crystal	symmetry	theory	result
Rb3CoO4	Imm2	r2SCAN+U	4p orbital population per Rb atom (occupied states) 5.9; occupied Rb 4p band center relative to the valence band maximum -10.55 eV; 3d orbital population per Co atom (occupied states) 6.8; occupied Co 3d band center relative to the valence band maximum -4.22 eV; 2p orbital population per O atom (occupied states) 5.0; occupied O 2p band center relative to the valence band maximum -2.54 eV
Rb3AuBr6	Immm	r2SCAN+rVV10	distance to the convex hull 23 meV atom⁻¹; cohesive energy (E_coh) 2.80 eV atom⁻¹; ρ 4.46 g/cm^3; formation energy with SOC -1.283 eV atom⁻¹
Cr5SiB2	I4/mcm	r2SCAN	average Bader volume of Cr 10.0 Å^3; average Bader volume of Si 15.1 Å^3; average Bader volume of B 9.3 Å^3
Rb2LiAlCl6	Fm-3m	r2SCAN+rVV10	4p orbital population per Rb atom (occupied states) 6.0; occupied Rb 4p band center relative to the valence band maximum -8.49 eV; 3p orbital population per Al atom (occupied states) 1.6; 3p orbital population per Cl atom (occupied states) 5.6; occupied Cl 3p band center relative to the valence band maximum -1.56 eV
orthorhombic palladium monosilicide	-	r2SCAN	average Pd Bader charge -0.62 e; average Si Bader charge 0.62 e
LiPt7	Fm-3m	r2SCAN	average Li Bader charge 0.87 e; average Pt Bader charge -0.12 e
C12H2AgBr2N4	P-1	r2SCAN+rVV10	4d orbital population per Ag atom (occupied states) 9.8; occupied Ag 4d band center relative to the valence band maximum -2.23 eV; 2p orbital population per C atom (occupied states) 2.5; occupied C 2p band center relative to the valence band maximum -5.88 eV; 2p orbital population per N atom (occupied states) 3.6; occupied N 2p band center relative to the valence band maximum -4.70 eV
InSb4F13	I-4	r2SCAN	5s orbital population per In atom (occupied states) 1.9; occupied In 5s band center relative to the valence band maximum -0.53 eV; 5p orbital population per In atom (occupied states) 0.3; occupied In 5p band center relative to the valence band maximum -4.29 eV; 5s orbital population per Sb atom (occupied states) 1.7; occupied Sb 5s band center relative to the valence band maximum -5.77 eV
MgPd4Pt	Cmmm	r2SCAN	volume-normalised absorption cross-section of a small spherical particle in water over 400–700 nm 16 μm²/μm³; volume-normalised absorption cross-section of a small spherical particle in water over 700–1350 nm 3.2 μm²/μm³
GdCo2CmO6	Pmc21	r2SCAN+U shifted to the HSE06 gap	real part of the refractive index for E ∥ a at 589 nm 2.56; refractive index along the b axis at 589 nm 2.55; refractive index at 589 nm for light polarized along c 2.58
Hf4CoSi	I422	r2SCAN	formation energy from the elements -0.5 eV atom⁻¹
thallium(I) uranate (Tl2UO4)	I4/mmm	r2SCAN	distance to the convex hull 13 meV atom⁻¹; cohesive energy (E_coh) 5.26 eV atom⁻¹; ρ 8.98 g/cm^3; formation energy with SOC -2.237 eV atom⁻¹
MnPdPtAl	F-43m	r2SCAN	total magnetic moment per atom 0.0 μB/atom
KH3Se2O8	P21/c	r2SCAN	H–O nearest-neighbor distance 1.00 Å; Se–O nearest-neighbor distance 1.60 Å; K–O nearest-neighbor distance 2.78 Å
SrSnGe2S6	C2/c	r2SCAN+rVV10 shifted to the HSE06 gap	long-wavelength refractive index 2.54; high-frequency relative permittivity 6.47; n(589 nm) 2.86; long-wavelength birefringence 0.122; Δn at 589 nm 0.376; photon energy hν at the 1 per micron onset of direct absorption 2.26 eV
Bi3Sb	Pmm2	r2SCAN+rVV10	Bi 6s projected DOS at the Fermi level (states/eV per Bi atom) 0.010; Bi 6p projected DOS at the Fermi level (states/eV per Bi atom) 0.061; Sb 5s projected DOS at the Fermi level (states/eV per Sb atom) 0.008; Sb 5p projected DOS at the Fermi level (states/eV per Sb atom) 0.072